At the transition-state theory on optB88-vdW//r2SCAN+rVV10 (no better than guessing on published processes) level, the initial uptake of tetrakis(dimethylamido)hafnium after the inhibitor 3-hexyne (100 Pa; a layer with a one-molecule gap in each cell wherever it stays) on bare W(110) vs. hydroxylated m-ZrO2(-111), σ(μ-OH) = 4.5 nm⁻² (precursor partial pressure 10 Pa) (remark: r2SCAN+rVV10 missed its lab check on sticking probabilities; first steps on ideal surfaces, not a film's selectivity; this approach missed its lab check on selectivity; uptake on W(110) is rough; uptake on ZrO2 is rough) shows a log10 of the W(110)/ZrO2 uptake rate ratio at 150 °C of -7.8, a log10 of the W(110)/ZrO2 uptake rate ratio at 250 °C of -8.4 and a log10 of the W(110)/ZrO2 uptake rate ratio at 350 °C of -8.7.